Crystal; Space group; System; Method; Remark; Result
AlBr3/W(110) adsorption system; -; -; detailed balance with unit sticking on r²SCAN+rVV10//rev-vdW-DF2; "the same calculation in rev-vdW-DF2 missed its lab check on binding energies; a pose with a barely broken bond is lower; some starts fell apart, so it may be short-lived"; "base-10 logarithm of the desorption rate constant in s⁻¹ at 200 °C -16.1; base-10 logarithm of the desorption rate constant in s⁻¹ at 300 °C -10.4; base-10 logarithm of the desorption rate constant in s⁻¹ at 400 °C -6.5"
α-GaN; -; ruthenium replacing gallium; DD-RSH-CAM; "less sure for a partly filled d or f shell; a charge may not be stable; a lower state may be missing"; "transition level ε(+3/+2) measured from the VBM 0.20 eV; transition level ε(+3/+2) measured down from the CBM 3.44 eV"
adsorbed SiH3Cl on Si-terminated NbSi2(10-12); -; -; optB88-vdW//rev-vdW-DF2; "the same calculation in rev-vdW-DF2 missed its lab check; some starts fell apart, so it may be short-lived"; "energy of adsorption (negative = exothermic) -0.84 eV; E_form (ref. SiH4(g), HCl(g), H2(g)) -1.63 eV"
t-phase ZrO2 (space group P42/nmc) with 18.8 cation% Sn; -; σ = 0, single SQS configuration, Zr26Sn6O64; HSE; "not checked against measurements; the tetragonal cell is distorted, and is tetragonal only on average"; mean high-frequency relative permittivity 4.59
SnNb3S6; P63/mcm; r2SCAN structure; LAK + Boltzmann transport with a constant relaxation time; "the same calculation in r2SCAN missed its lab check on Hall coefficients for a constant mean free path; so anisotropic that a polycrystal's value can lie far from the mean; numerically unsure, as it hardly conducts in one direction"; "ordinary Hall coefficient for B ∥ a and ωcτ ≪ 1 at 295 K (RH < 0 for electrons) 6.53 ×10⁻¹⁰ m³/C; ordinary weak-field Hall coefficient at 295 K with the field along the c axis (negative for electron-like carriers) 14.1 ×10⁻¹⁰ m³/C; orientation-averaged normal Hall coefficient at 295 K (low field, negative for n-type conduction) 9.05 ×10⁻¹⁰ m³/C"
breakup of surface-bound SiH2Br into surface-bound SiH2 and Br fragments on (021)-oriented, Si-terminated C49 TiSi2 (crystal axes chosen so that a < c < b); -; -; harmonic transition-state theory on rev-vdW-DF2; this method missed its lab check on barriers; "200 °C forward rate constant, log10(k/s⁻¹) 6.7; 300 °C forward rate constant, log10(k/s⁻¹) 7.8; 400 °C forward rate constant, log10(k/s⁻¹) 8.5; log₁₀(k_−1/s⁻¹), reverse step, per site with θ = 1 for each reacting adsorbate, T = 300 °C 4.2"
gas-phase dissociative electron attachment e⁻ + SiHEt2 → SiEt2⁻ + H; -; -; ωB97M-V//ωB97X-D3(BJ); not checked against measurements; thermochemical threshold Eth(0 K) 2.24 eV
BF2/Mo(321) adsorption system; -; -; rev-vdW-DF2; -; "shortest interfacial B–Mo bond, adsorbate B to surface Mo 2.28 angstrom; shortest interfacial F–Mo bond, adsorbate F to surface Mo 2.48 angstrom; max. F-B bond length (adsorbate) 1.42 angstrom"
polar orthorhombic ZrO2; -; copper interstitial; r²SCAN; -; "distance between Cu and its nearest neighbor O in the +3 charge state 1.81 angstrom; distance between Cu and its nearest neighbor O in the +2 charge state 1.86 angstrom; distance between Cu and its nearest neighbor O in the -1 charge state 2.01 angstrom"
Fe–Cd pair (neutral atoms, isolated); -; lowest electronic state found, relative to the separated-atom limit; scalar-relativistic ωB97M-V; not checked against measurements; "potential energy of interaction with the atoms 0.7 Å apart 587.2 eV; potential energy of interaction with the atoms 0.8 Å apart 350.2 eV; potential energy of interaction with the atoms 0.9 Å apart 220.6 eV; potential energy of interaction with the atoms 1 Å apart 143.7 eV; potential energy of interaction with the atoms 1.1 Å apart 94.51 eV; potential energy of interaction with the atoms 1.2 Å apart 62.95 eV"
ReO(g) + e⁻ → Re(g) + O⁻(g); -; -; ωB97M-V//ωB97X-D3(BJ); "not checked against measurements; a ground state's spin is unsure; lacks the spin-orbit correction"; thermochemical threshold Eth(0 K) 3.30 eV
gas-phase reaction AsO2H⁻ → AsO2⁻ + H; -; -; ωB97M-V//ωB97X-D3(BJ); not checked against measurements; dissociation energy D_0 0.97 eV
XeF2 adsorbate on a clean NiSi(010) substrate, space group Pnma (No. 62, standard setting), b shortest; -; coverage 0.89 per nm², reacted: split into Xe (on Ni) and 2 × F (on Si), 2 Xe-F bonds opened; r²SCAN+rVV10; "not checked against measurements; the thin slab distorts; the surface is metastable, as it has a lower form"; reactive adsorption energy relative to the gas-phase molecule (negative = exothermic) -8.28 eV
wurtzite ZnO; P6_3mc; nitrogen replacing oxygen paired with a hydrogen interstitial, charge +1, spin 1/2, about Cs symmetry, nucleus: N with 1 H at 1.03 Å and 3 Zn at 1.98 to 2.30 Å, part of the defect and with the most spin; r²SCAN on HSE06 geometries; the sign means little, as η is near 1; ¹⁴N nuclear quadrupole coupling constant 3.85 MHz
organosilicate glass (SiCOH) with one methyl group to three Si (modelled as Si30C10O55H30); -; reaction Si-CH3 + HCl → Si-Cl + CH4 of one molecule with one Si-CH3 bond, at one 1.83 Å bond picked as typical, with the attacked Si bonded to 3 O and 1 C, and the leaving C to 3 H and 1 Si at angles of 109°, 111° and 112° to the bond; rev-vdW-DF2 on r²SCAN+rVV10 geometries; "the same calculation in r2SCAN+rVV10 missed its lab check on reaction energies; the glass is a bond-switching model"; ΔEr (free gas + empty glass → reacted glass + free gaseous byproduct, < 0 if favorable) -0.94 eV
dangling bond on an N atom bonded to two Si, near Si3N4/polar-GaN interfaces; -; 2.4 Å into the amorphous Si3N4 from interface 2, the N face, (000-1), of GaN against Si3N4, total charge 0, reaction: N-H + H′2 → N-H′ + HH′; HSE; "one path at one site in one model; an end point may not be fully relaxed; more than one step, with one saddle converged; not checked against measurements"; backward barrier 1.10 eV
monoclinic HfO2; P21/c; Hg on Hf's site, in its lowest form at each charge; DD-r²SCAN; not checked against measurements; "transition level ε(-1/-2) measured from the VBM 1.83 eV; rate of change with pressure of ET − EV for the (-1/-2) level 15 meV/GPa; pressure derivative of the (-1/-2) level depth below the conduction-band minimum -7 meV/GPa"
a-Al2O3/a-SiO2 stack; -; "Si atom (bonded to 4 O at 1.59 to 1.65 Å; 3.5 Å from the defect's centre; 2.2 Å into the amorphous SiO2 from the interface) at an O vacancy (charge 0; 1.2 Å into the amorphous Al2O3 from the interface) in a stack"; PBEsol ΔSCF on HSE06 geometries; "atoms' shifts narrowly missed their lab check; one small model of the interface; the frozen core made Si's shifts 12% too large in test molecules"; "Si 2p CLS vs. mean BE inside defect-free a-SiO2 -0.52 eV; Si 2p initial-state shift with respect to the average binding energy in the interior of the amorphous SiO2 without the defect -0.30 eV; Si 2p CLS, screening part (ref. mean line inside defect-free a-SiO2) -0.22 eV"
tetragonal (P42/nmc) ZrO2 co-doped with Ga on 3.12% and Sc on 3.12% of the cation sites, with compensating vacancies on 1.56% of the O sites; -; σ = 0, single SQS configuration, Zr30GaScO63; HSE06 on r²SCAN+rVV10 geometries; not checked against measurements; "shift of the highest occupied level from its position in the polar Pca2_1 phase, using anion alignment -0.14 eV; CBM position referenced to the CBM of the polar Pca21 phase, using anion alignment 0.43 eV"
aqueous Si–N hydrolysis of the SiH(OH)2-NHSiH3 cluster model of SiN_x with water as the attacking species; -; in neat water with 3 additional explicit waters, direct route without adduct formation; ωB97M-V/C-PCM//B3LYP-D4; this method missed its lab check; "reactant-complex free energy at 25 °C, referenced to the free reactants 15.0 kJ mol⁻¹; transition-state free energy at 25 °C for silicon–oxygen bond formation, silicon–nitrogen bond cleavage and 3 hydrogen transfers, referenced to infinitely separated reactants 89.9 kJ mol⁻¹; relative Gibbs energy of the post-reaction complex (25 °C, separated reactants as zero) -17.8 kJ mol⁻¹"
In-Zn-O in the amorphous phase (In:Zn at. ratio 1:3); -; "Zn atom (bonded to 4 O; 3.50 Å from the defect) at an O vacancy (charge 0; the missing O was bonded to 2 In and 2 Zn; nearest metals Zn at 1.6 Å, Zn at 1.8 Å, In at 1.9 Å, In at 2.8 Å and Zn at 2.9 Å)"; LAK on r²SCAN geometries; "such values missed their lab check; a learned potential made the glass"; ⁶⁷Zn NMR quadrupolar coupling parameter C_Q 23.1 MHz
SiOCN glass (H atomic fraction 11%, model stoichiometry Si40O40N18C10H14); -; reaction Si-N + NH3 → Si-NH2 + H-N of one molecule with one Si-N bond, at one 1.75 Å bond picked for a low transition state and for a low product, with the attacked Si bonded to 2 O and 2 N, and the leaving N to 3 Si at angles of 125° and 126° to the bond; r²SCAN+rVV10; the glass is a bond-switching model; "zero-point correction ΔE_ZPE for the intact molecule adjacent to the bond before reaction (vs. isolated molecule and pristine glass) 0.05 eV; zero-point energy correction to the transition-state energy relative to the free gas and the empty glass 0.02 eV; ZPE correction to the reaction energy (from the gas-phase molecule and pristine glass) 0.08 eV"
gas-phase dissociative ionization e⁻ + Ti(CH2SiMe3)Cl3 → Ti(CH2SiMe3)Cl2 + Cl⁺ + 2 e⁻; -; -; ωB97M-V//ωB97X-D3(BJ); not checked against measurements; thermochemical threshold Eth(0 K) 17.04 eV
In-Zn-O in the amorphous phase (In:Zn at. ratio 1:1); -; "O atom (bonded to 3 In and 1 Zn; 3.53 Å from the defect) at interstitial H (charge +1; as a hydroxyl; nearest metals In at 2.6 Å, Zn at 2.6 Å, In at 2.7 Å, In at 2.9 Å and In at 3.0 Å)"; HSE06 on r²SCAN geometries; "such values missed their lab check; a learned potential made the glass; includes a lasting rearrangement of the glass"; C_Q(¹⁷O) 3.35 MHz
layered hexagonal (held flat) GaN with Zn on 8.33% of the cation sites and Ti on 8.33% of the cation sites; -; stress-free, one quasi-random Ga40Zn4Ti4N48 cell; r²SCAN+rVV10; -; "average effective coordination number of N 3.6; mean interatomic distance from N to its bonded neighbors 1.952 angstrom"
the gas-phase reaction SbH2(iBu) → SbH3 + Me2C=CH2; -; -; r²SCAN-D4//PBE0-D3(BJ); not checked against measurements; reaction enthalpy at 298 K 79.5 kJ mol⁻¹
electron-impact ion-pair formation from gas-phase SnF(NH2)2 yielding SnF(NH2)⁺ and NH2⁻; -; -; B2GP-PLYP-D3(BJ)//ωB97X-D3(BJ); not checked against measurements; thermochemical threshold Eth(0 K) 9.45 eV
an isolated pair of neutral Nb and Re atoms; -; lowest electronic state found, relative to the separate atoms; scalar-relativistic r²SCAN; "not checked against measurements; lacks spin-orbit coupling, which matters here"; "potential energy of interaction with the atoms 1.1 Å apart 129.3 eV; potential energy of interaction with the atoms 1.2 Å apart 75.78 eV; potential energy of interaction with the atoms 1.3 Å apart 42.86 eV; potential energy of interaction with the atoms 1.4 Å apart 22.60 eV; potential energy of interaction with the atoms 1.5 Å apart 10.29 eV; potential energy of interaction with the atoms 1.6 Å apart 3.016 eV"
amorphous In-Ga-Zn oxide (In:Ga:Zn = 4:2:3); -; O atom (bonded to 2 In and 1 Zn at 1.90 to 2.08 Å), defect-free, quenched sample 6; r²SCAN with semicore states; "such values missed their lab check; a learned potential made the glass"; C_Q(¹⁷O) 5.94 MHz
aluminum on gallium's site with extra fluorine near the interface of amorphous SiO2 on amorphous InGaZnO4, model 2; -; 2.3 angstroms inside the InGaZnO4 (amorphous) from interface 1; HSE; "one site in one model; the passivant doesn't stay bonded at the defect; not checked against measurements"; "energy change on passivation, atoms exchanged with F2 molecules, Fermi level at midgap of amorphous InGaZnO4 (negative if exothermic) -1.77 eV; E_reaction (passivation by HF, −1/2 H2) at EF = E_midgap of a-InGaZnO4, negative for exothermic 1.13 eV"
Σ93 (825)[11-2] symmetric tilt grain boundary in fcc Rh; -; -; LAK + Landauer transport; the same calculation in r2SCAN missed its lab check; "RA product 0.394 fΩ m²; mean electron reflection probability 48.1 %; area-normalized Landauer conductance 1.219 ×10¹⁵ S/m²"
amorphous SiO2 with 4.1 OH per nm²; -; reaction O-H* + Mo(NtBu)2(NMe2)2 → O-Mo(NtBu)(NHtBu)(NMe2)2* (Mo(NtBu)2(NMe2)2 = bis(tert-butylimido)bis(dimethylamido)molybdenum), 1.45 nm² cell, gas at 10 Pa; transition-state theory on ωB97M-V//r²SCAN+rVV10; "r2SCAN+rVV10 missed its lab check on sticking probabilities; a lower path may exist; one patch of a glass that a learned potential made; the adsorbed and transition states count from slightly different forms of the surface; the product can fall back, so it assumes a further step that takes 1 s; the reference surface relaxed to a lower form; the slab has a lower form; with estimated vibrations"; "log10 of the net turnover frequency in s⁻¹ at 150 °C, neglecting competing reactions -1.7; log10 of the net turnover frequency in s⁻¹ at 250 °C, neglecting competing reactions -5.4; log10 of the net turnover frequency in s⁻¹ at 350 °C, neglecting competing reactions -7.9; log10 of the net turnover frequency in s⁻¹ at 450 °C, neglecting competing reactions -9.7"